Q: What does DFT (PBEsol) give for Fe₆RuIr (P-6m2) ((1,1) superlattice)?
A: The volume is 10.8 Å^3/atom.

Task: estimate the r2SCAN meta-GGA result for LaZrP₂ (R-3m).
Answer: electronic DOS in a window of about ±0.4 eV centered on the Fermi energy 0.371 states/eV per atom

Task: estimate the AM05 result for Zr2CuP2 (P63/mmc) (remark: doubtful: it includes the strain energy of another functional's geometry).
Answer: ΔHf -1.12 eV atom⁻¹

Q: What does HSE06 hybrid DFT give for Mg₃ZnSe₂S₂ (Cmm2) ((1,1) superlattice)?
A: The median optical excitation energy is 7.628 eV.

Q: What does r2SCAN meta-GGA give for hexagonal CdTe?
A: The incompressibility is 40 GPa.
Experiment gives CdTe (zincblende, F-43m) a bulk modulus of 42.4 GPa.

Task: estimate the vdW-DF3-opt2 result for Pd₄AgAuSn₂ (P4/mmm) ((1,1) superlattice).
Answer: ΔHf -0.37 eV atom⁻¹

Task: estimate the EAM (force field) result for Ti6AgAu (Pm-3) (1 + 1 superlattice).
Answer: highest phonon frequency at q = 0 for the cell used in the calculation 371.2 cm⁻¹

Task: estimate the HSE06 hybrid DFT result for TaW3 (Fm-3m).
Answer: ΔHf -0.09 eV atom⁻¹

Task: estimate the HSE06 hybrid DFT result for L10 CoNi ((1,1) superlattice).
Answer: net magnetization 1.28 Bohr magnetons per atom
Experimentally, Co0.5Ni0.5 (alloy, fcc, Fm-3m) has a saturation moment per atom of 1.173 μB (298 K).

Q: What does r2SCAN meta-GGA give for Ni₄SnBiSb₂ (Pmm2) ((2,2) superlattice)?
A: The volume is 17.0 Å^3/atom.

Q: What does HSE12s give for an isolated sheet of Mn₂SSe₂ (bilayer, one layer rotated by 180°, Se directly above Se)?
A: The calculated bandgap energy is 0.00 eV.

Task: estimate the DFT-LDA result for Ca4Pt4ZnCd (Pmmn) (2 + 2 superlattice) (remark: doubtful: it includes the strain energy of another functional's geometry).
Answer: ΔHf -0.85 eV atom⁻¹

Task: estimate the PBEsol+DMFT result for VFeNi₂ (P4/mmm).
Answer: largest long-lived d-shell local moment in the paramagnetic state 0.617 μB, largest instantaneous d-shell moment m_inst 1.881 μB and QP mass enhancement 1.669

Task: estimate the MS1 result for RbAlP (C2/m).
Answer: electron effective mass 0.49 m_0

Task: estimate the WC result for Si₂SnGe (P-4m2) ((1,1) superlattice).
Answer: G_VRH 45.22 GPa, Young's modulus (Voigt–Reuss–Hill average) 111.7 GPa, νH 0.235, empirical Vickers hardness estimate 6.828 GPa, polycrystalline longitudinal sound velocity 5.535 km s⁻¹ and transverse acoustic velocity vT in polycrystalline form 3.256 km s⁻¹

Q: What does rev-vdW-DF2 give for Pd₃Cd (P6₃/mmc) (remark: doubtful: it includes the strain energy of another functional's geometry)?
A: The ΔHf is -0.23 eV atom⁻¹.